DFT results

Oxygen replacing nitrogen (ON) in boron nitride (F4̄3m) (charge state 0, total spin 1/2, approximate point group Td (-43m)) was studied in PBEsol on HSE06 geometries (remark: this charge is never the stable one; may not be the lowest state of this charge; not fully relaxed; the cell is far too small for this state), where its sum of B atomic spin populations equals 0.73 electrons, its sum of N atomic spin populations equals 0.26 electrons and its sum of O atomic spin populations equals 0.02 electrons.
Boron replacing carbon (BC) in 4H-carborundum (P6₃mc) (4H, quasi-cubic C site, q = 0, S = 1/2, approx. C1 symmetry) was studied in DD-PBE0 on HSE06 geometries, where its sum of B atomic spin populations equals 0.30 electrons, its sum of C atomic spin populations equals 0.50 electrons and its sum of Si atomic spin populations equals 0.20 electrons.
Within PBEsol on HSE06 geometries, B on Si's site next to N on O's site in α-quartz SiO2 (P3221) (charge -1, spin 1/2, about C1 symmetry) is found to have a sum of B atomic spin populations of 0.00 electrons, a sum of N atomic spin populations of 0.82 electrons, a sum of O atomic spin populations of 0.16 electrons and a sum of Si atomic spin populations of 0.03 electrons.
Within PBEsol on HSE06 geometries, B on Si's site next to interstitial Cr in diamond cubic Si (Fd-3m) (charge +1, spin 2, about Cs symmetry) is found to have a sum of B atomic spin populations of 0.06 electrons, a sum of Cr atomic spin populations of 2.85 electrons and a sum of Si atomic spin populations of 1.10 electrons.